Simulation summary

LaPd2Rh2Hg in Imm2 by MACE-MPA-0 (machine-learned potential) => heat of formation -0.45 eV/atom
PbSn<sub>2</sub>S<sub>2</sub>Se in Cmc2<sub>1</sub> by rev-vdW-DF2 (remark: doubtful: it includes the strain energy of another functional's geometry) => heat of formation -0.55 eV/atom
FeRuCo<sub>8</sub>Cu<sub>6</sub> in Fmmm by SOGGA (remark: doubtful: it includes the strain energy of another functional's geometry) => heat of formation 0.18 eV/atom
SnGe<sub>2</sub> in C2/m by r²SCAN+rVV10 (remark: doubtful: it includes the strain energy of another functional's geometry) => heat of formation 0.05 eV/atom
SrCaInN in Cmcm by r²SCAN+SOC => heat of formation -0.77 eV/atom
K<sub>2</sub>Li<sub>2</sub>SnTe<sub>4</sub> in Fmm2 by DFT (r2SCAN) (remark: doubtful: it includes the strain energy of another functional's geometry) => heat of formation -0.95 eV/atom
Ni2Pt2Ag5 in Immm by SevenNet-l3i5 (machine-learned potential) => heat of formation 0.10 eV/atom
RhCu<sub>5</sub> in C2/m by DFT (r2SCAN) => heat of formation 0.02 eV/atom